Relaxed structures from a DFT study of the ligand transfer F* + SnCl4 → Cl* + SnFCl3, which hands Cl to a top Hf atom (originally bonded to 6 F) on amorphous HfF4

They can include metastable forms and reference structures, such as a clean host or a free molecule. Learned potentials proposed many of the starting structures, and made any amorphous part.

A slab (Cl4F84Hf21Sn), relaxed in r2SCAN+rVV10 with the first 41 atoms held:
110
Lattice="11.8 0 0 0 11.8 0 0 0 27.5" pbc="T T F"
F 5.717 9.584 6
F 1.492 7.548 6.907
F 9.397 2.659 7.144
F 1.214 11.111 7.293
F 5.964 4.958 7.647
F 2.848 3.16 7.697
F 9.274 11.02 7.718
F 5.382 11.571 7.737
F 3.58 6.214 7.822
F 3.494 8.928 7.803
Hf 5.394 9.531 7.841
F 5.854 7.575 8.051
F 11.416 1.073 8.326
F 5.754 2.096 8.572
F 0.294 3.442 8.555
F 7.288 9.639 8.612
F 8.407 6.707 8.658
Hf 2.073 7.484 8.687
Hf 10.201 2.698 8.822
F 10.072 4.825 8.817
F 11.653 7.276 8.796
F 3.118 0.094 8.944
F 1.584 5.478 9.087
Hf 5.205 5.897 9.073
Hf 1.021 11.507 9.11
F 1.482 9.423 9.271
Hf 2.189 3.504 9.42
Hf 8.826 10.73 9.517
Hf 5.036 0.693 9.615
F 9.318 0.978 9.594
F 9.474 8.8 9.646
Hf 9.971 6.732 9.745
F 4.931 10.3 9.732
F 11.016 10.793 9.744
F 8.427 3.249 9.844
F 3.878 7.447 9.807
F 1.375 1.622 9.867
F 7.02 11.754 9.894
F 3.743 4.77 10.005
F 3.712 2.307 10.123
F 6.196 4.356 10.172
F 6.259 6.867 10.527
F 10.862 2.755 10.869
F 1.652 7.374 10.869
F 10.892 5.306 10.995
F 1.706 11.209 11.128
F 6.037 1.944 11.171
F 1.319 3.746 11.304
F 8.656 6.677 11.312
F 11.061 7.726 11.291
F 4.127 0.241 11.483
F 7.341 8.964 11.497
Hf 7.361 3.424 11.553
F 9.017 11.059 11.586
F 8.428 1.673 12.022
F 11.302 0.35 12.109
F 9.17 4.096 12.266
F 6.894 5.219 12.368
Hf 11.382 3.972 12.47
Hf 6.944 7.34 12.461
F 2.282 9.224 12.522
F 4.903 7.216 12.642
F 0.737 5.69 12.698
Hf 0.798 7.749 12.665
Hf 2.838 11.163 12.798
F 11.498 9.492 12.876
F 4.615 10.128 12.897
Hf 9.691 0.488 13.109
F 2.391 1.362 13.099
F 4.222 4.502 13.315
F 10.596 2.352 13.433
F 6.792 2.99 13.504
F 2.515 6.949 13.629
F 1.195 3.415 13.749
F 4.644 1.542 13.832
F 8.487 7.192 13.781
F 10.955 7.154 13.768
F 6.65 8.893 13.92
F 9.447 10.439 13.991
F 6.565 11.586 13.966
F 1.228 11.037 14.052
F 10.704 4.802 14.218
Hf 3.133 2.93 14.349
F 6.191 6.345 14.42
Hf 4.207 6.301 14.53
F 8.403 1.292 14.598
F 0.941 8.541 14.708
F 10.919 0.257 14.795
F 3.552 11.043 14.795
F 4.268 8.43 14.915
Hf 11.35 10.033 14.949
Hf 5.4 10.145 14.883
Hf 6.421 1.702 15.067
F 2.854 4.779 15.213
Hf 9.756 6.357 15.255
F 8.476 4.948 15.384
F 4.963 3.156 15.477
F 10.133 8.513 15.645
F 2.554 2.009 15.863
F 5.505 0.158 16.054
F 4.423 6.356 16.399
F 6.203 9.507 16.528
F 7.125 2.281 16.699
F 10.943 6.095 16.691
F 0.204 10.35 16.677
Cl 8.748 11.094 16.947
Cl 7.821 7.114 16.996
Sn 8.188 9.171 18.112
Cl 10.126 8.679 19.241
Cl 6.516 9.492 19.631

A slab (Cl4F84Hf21Sn), relaxed in r2SCAN+rVV10 with the first 41 atoms held:
110
Lattice="11.8 0 0 0 11.8 0 0 0 27.5" pbc="T T F"
F 5.717 9.584 6
F 1.492 7.548 6.907
F 9.397 2.659 7.144
F 1.214 11.111 7.293
F 5.964 4.958 7.647
F 2.848 3.16 7.697
F 9.274 11.02 7.718
F 5.382 11.571 7.737
F 3.58 6.214 7.822
F 3.494 8.928 7.803
Hf 5.394 9.531 7.841
F 5.854 7.575 8.051
F 11.416 1.073 8.326
F 5.754 2.096 8.572
F 0.294 3.442 8.555
F 7.288 9.639 8.612
F 8.407 6.707 8.658
Hf 2.073 7.484 8.687
Hf 10.201 2.698 8.822
F 10.072 4.825 8.817
F 11.653 7.276 8.796
F 3.118 0.094 8.944
F 1.584 5.478 9.087
Hf 5.205 5.897 9.073
Hf 1.021 11.507 9.11
F 1.482 9.423 9.271
Hf 2.189 3.504 9.42
Hf 8.826 10.73 9.517
Hf 5.036 0.693 9.615
F 9.318 0.978 9.594
F 9.474 8.8 9.646
Hf 9.971 6.732 9.745
F 4.931 10.3 9.732
F 11.016 10.793 9.744
F 8.427 3.249 9.844
F 3.878 7.447 9.807
F 1.375 1.622 9.867
F 7.02 11.754 9.894
F 3.743 4.77 10.005
F 3.712 2.307 10.123
F 6.196 4.356 10.172
F 6.178 6.877 10.579
F 10.862 2.792 10.877
F 1.622 7.351 10.854
F 10.909 5.34 11.009
F 1.735 11.216 11.119
F 6.036 1.939 11.158
F 1.297 3.811 11.308
F 8.674 6.642 11.322
F 11.043 7.761 11.27
F 7.42 8.953 11.343
F 4.169 0.229 11.478
Hf 7.35 3.418 11.564
F 9.034 11.055 11.598
F 8.432 1.674 12.02
F 11.305 0.403 12.102
F 9.153 4.102 12.232
F 6.874 5.205 12.416
Hf 7.023 7.365 12.38
Hf 11.356 3.998 12.501
F 2.283 9.231 12.473
Hf 0.777 7.774 12.645
F 0.662 5.732 12.83
F 11.532 9.548 12.835
F 4.668 10.049 12.837
Hf 2.902 11.139 12.789
F 2.354 1.339 13.033
Hf 9.699 0.497 13.116
F 5.186 6.936 13.108
F 3.991 4.492 13.412
F 2.597 6.968 13.436
F 10.562 2.389 13.458
F 6.754 2.939 13.493
F 10.806 7.287 13.709
F 4.589 1.43 13.793
F 1.165 3.421 13.774
F 6.78 8.876 13.758
F 8.295 6.852 13.858
F 6.587 11.592 13.877
F 9.49 10.457 14.043
F 1.272 11.05 14.036
F 10.516 4.898 14.176
Hf 3.098 2.816 14.365
F 8.414 1.27 14.597
F 0.958 8.51 14.651
F 3.569 10.88 14.748
F 10.96 0.292 14.783
Hf 3.92 6.251 14.8
Hf 5.514 10.081 14.842
Hf 11.431 10.081 14.928
Hf 6.402 1.597 15.046
F 4.513 8.353 15.055
Hf 9.803 6.529 15.344
F 4.953 3.006 15.459
F 2.883 4.551 15.48
F 5.68 5.9 15.614
F 10.228 8.585 15.675
F 2.489 1.818 15.82
F 5.406 0.083 15.969
Cl 8.365 4.499 16.023
F 2.893 6.895 16.228
F 6.783 9.746 16.19
F 11.202 6.156 16.523
F 8.275 7.199 16.507
F 7.1 1.92 16.747
F 0.249 10.414 16.658
Sn 7.009 5.879 17.705
Cl 5.692 7.711 18.176
Cl 5.572 4.166 18.28
Cl 8.712 5.848 19.264

A slab (Cl4F84Hf21Sn), relaxed in r2SCAN+rVV10 with the first 41 atoms held:
110
Lattice="11.8 0 0 0 11.8 0 0 0 27.5" pbc="T T F"
F 5.717 9.584 6
F 1.492 7.548 6.907
F 9.397 2.659 7.144
F 1.214 11.111 7.293
F 5.964 4.958 7.647
F 2.848 3.16 7.697
F 9.274 11.02 7.718
F 5.382 11.571 7.737
F 3.58 6.214 7.822
F 3.494 8.928 7.803
Hf 5.394 9.531 7.841
F 5.854 7.575 8.051
F 11.416 1.073 8.326
F 5.754 2.096 8.572
F 0.294 3.442 8.555
F 7.288 9.639 8.612
F 8.407 6.707 8.658
Hf 2.073 7.484 8.687
Hf 10.201 2.698 8.822
F 10.072 4.825 8.817
F 11.653 7.276 8.796
F 3.118 0.094 8.944
F 1.584 5.478 9.087
Hf 5.205 5.897 9.073
Hf 1.021 11.507 9.11
F 1.482 9.423 9.271
Hf 2.189 3.504 9.42
Hf 8.826 10.73 9.517
Hf 5.036 0.693 9.615
F 9.318 0.978 9.594
F 9.474 8.8 9.646
Hf 9.971 6.732 9.745
F 4.931 10.3 9.732
F 11.016 10.793 9.744
F 8.427 3.249 9.844
F 3.878 7.447 9.807
F 1.375 1.622 9.867
F 7.02 11.754 9.894
F 3.743 4.77 10.005
F 3.712 2.307 10.123
F 6.196 4.356 10.172
F 6.27 6.855 10.527
F 10.856 2.774 10.878
F 1.655 7.361 10.868
F 10.892 5.317 10.991
F 1.722 11.21 11.125
F 6.022 1.924 11.163
F 1.296 3.786 11.305
F 8.667 6.643 11.323
F 11.066 7.734 11.294
F 4.148 0.248 11.469
Hf 7.343 3.4 11.545
F 7.39 8.916 11.5
F 9.029 11.05 11.596
F 8.414 1.655 12.011
F 11.298 0.399 12.109
F 9.139 4.084 12.23
F 6.874 5.179 12.381
Hf 11.341 4 12.485
Hf 6.966 7.296 12.465
F 2.317 9.236 12.503
F 4.921 7.142 12.633
Hf 0.818 7.778 12.655
F 0.672 5.716 12.758
F 11.556 9.544 12.837
Hf 2.885 11.173 12.783
F 4.647 10.121 12.857
F 2.373 1.398 13.003
Hf 9.687 0.501 13.112
F 4.21 4.443 13.29
F 10.538 2.392 13.455
F 6.75 2.921 13.492
F 2.52 6.923 13.597
F 4.575 1.417 13.827
F 1.137 3.414 13.761
F 8.489 7.026 13.829
F 10.957 7.284 13.781
F 6.66 8.82 13.882
F 9.498 10.459 14.032
F 1.24 11.138 14.001
F 6.581 11.519 13.979
F 10.499 4.909 14.156
Hf 3.094 2.887 14.315
F 6.194 6.289 14.437
Hf 4.204 6.242 14.507
F 8.379 1.261 14.594
F 1.022 8.611 14.68
F 10.927 0.318 14.799
F 3.499 10.894 14.779
F 4.262 8.336 14.898
Hf 5.394 10.054 14.886
Hf 11.444 10.114 14.916
Hf 6.372 1.589 15.041
F 2.84 4.737 15.188
F 4.943 3.069 15.439
Hf 9.863 6.547 15.352
F 10.249 8.614 15.665
F 2.501 1.947 15.811
F 5.397 0.075 16.009
Cl 8.345 4.581 16.038
F 4.486 6.243 16.375
F 11.348 6.157 16.427
F 6.274 9.454 16.434
F 7.066 1.967 16.735
F 0.248 10.456 16.655
F 8.59 7.164 16.822
Sn 7.561 5.788 18.154
Cl 5.958 4.182 18.541
Cl 6.49 7.661 18.922
Cl 9.463 5.38 19.365

A slab (Cl4F84Hf21Sn), relaxed in r2SCAN+rVV10 with the first 41 atoms held:
110
Lattice="11.8 0 0 0 11.8 0 0 0 27.5" pbc="T T F"
F 5.717 9.584 6
F 1.492 7.548 6.907
F 9.397 2.659 7.144
F 1.214 11.111 7.293
F 5.964 4.958 7.647
F 2.848 3.16 7.697
F 9.274 11.02 7.718
F 5.382 11.571 7.737
F 3.58 6.214 7.822
F 3.494 8.928 7.803
Hf 5.394 9.531 7.841
F 5.854 7.575 8.051
F 11.416 1.073 8.326
F 5.754 2.096 8.572
F 0.294 3.442 8.555
F 7.288 9.639 8.612
F 8.407 6.707 8.658
Hf 2.073 7.484 8.687
Hf 10.201 2.698 8.822
F 10.072 4.825 8.817
F 11.653 7.276 8.796
F 3.118 0.094 8.944
F 1.584 5.478 9.087
Hf 5.205 5.897 9.073
Hf 1.021 11.507 9.11
F 1.482 9.423 9.271
Hf 2.189 3.504 9.42
Hf 8.826 10.73 9.517
Hf 5.036 0.693 9.615
F 9.318 0.978 9.594
F 9.474 8.8 9.646
Hf 9.971 6.732 9.745
F 4.931 10.3 9.732
F 11.016 10.793 9.744
F 8.427 3.249 9.844
F 3.878 7.447 9.807
F 1.375 1.622 9.867
F 7.02 11.754 9.894
F 3.743 4.77 10.005
F 3.712 2.307 10.123
F 6.196 4.356 10.172
F 6.264 6.858 10.519
F 10.86 2.767 10.873
F 1.643 7.39 10.875
F 10.901 5.312 10.987
F 1.715 11.215 11.129
F 6.028 1.931 11.161
F 1.314 3.764 11.307
F 8.647 6.619 11.295
F 11.043 7.722 11.323
F 4.149 0.244 11.482
F 7.387 8.922 11.46
Hf 7.351 3.41 11.551
F 9.026 11.063 11.593
F 8.415 1.664 12.027
F 11.299 0.38 12.119
F 9.148 4.09 12.237
F 6.865 5.19 12.384
Hf 6.966 7.308 12.44
Hf 11.363 3.997 12.478
F 2.315 9.243 12.521
F 4.917 7.191 12.626
F 0.724 5.711 12.717
Hf 0.805 7.772 12.68
Hf 2.862 11.179 12.786
F 11.539 9.535 12.869
F 4.661 10.123 12.865
F 2.403 1.4 13.028
Hf 9.689 0.506 13.121
F 4.228 4.47 13.302
F 10.563 2.385 13.447
F 6.747 2.93 13.491
F 2.531 6.954 13.632
F 8.526 7.103 13.745
F 1.169 3.418 13.762
F 10.999 7.233 13.841
F 6.706 8.88 13.844
F 4.605 1.442 13.89
F 6.582 11.574 13.925
F 9.478 10.468 14.019
F 1.252 11.133 14.024
F 10.596 4.899 14.143
Hf 3.114 2.912 14.336
F 6.207 6.37 14.42
Hf 4.221 6.27 14.509
F 8.387 1.288 14.63
F 1.023 8.627 14.698
F 10.928 0.309 14.806
Hf 5.434 10.099 14.812
F 3.559 10.951 14.776
F 4.316 8.4 14.904
Hf 11.419 10.1 14.948
Hf 6.402 1.649 15.078
F 2.856 4.757 15.199
Hf 9.754 6.452 15.332
F 4.959 3.123 15.458
F 10.221 8.619 15.67
F 2.528 1.974 15.836
Cl 8.365 4.615 15.91
F 5.531 0.01 16.034
F 4.422 6.331 16.378
F 6.423 9.349 16.373
F 8.238 7.447 16.495
F 11.147 6.233 16.568
F 0.283 10.449 16.666
F 6.986 2.052 16.804
Cl 8.723 11.057 17.152
Sn 8.074 8.946 17.837
Cl 9.917 8.2 18.994
Cl 6.321 8.635 19.261
